First-principles data

| Crystal | Symmetry | Case | Theory | Remark | Result |
|---|---|---|---|---|---|
| InAu2Bi | Pmmn, no. 59 | - | DFT-HSE06 | - | calculated band gap 0.0 eV |
| PbSi5C6 | P31m, no. 157 | - | DFT (LDA) | - | hole mass (harmonic mean over directions) 0.687 m_e |
| CdMg4S4Se | I-4m2, no. 119 | -3% biaxial strain in the (110) plane | DFT-r2SCAN | - | static dielectric constant 7 |
| RbKAu2C4 | P-4m2 | - | DFT-r2SCAN | - | mean electronic relative permittivity 3.866; long-wavelength refractive index (mean over directions) 1.966; birefringence (extraordinary less ordinary index) -0.379 |
| Y2GeO5 | Cmc2_1, no. 36 | +1% biaxial strain in the (001) plane | optB88-vdW | - | calculated band gap 2.3 eV |
| NaK2Cl3 | I4/mmm, no. 139 | - | DFT-HSE06 | - | volume 29 Å³ per atom |
| HgCdSSe | Pmm2, no. 25 | - | r2SCAN+rVV10 | - | volume 27 Å³ per atom |
| GaTaO4 | F-43m, no. 216 | - | DFT-PBEsol | doubtful | hole mass (harmonic mean over directions) 3.515 m_e |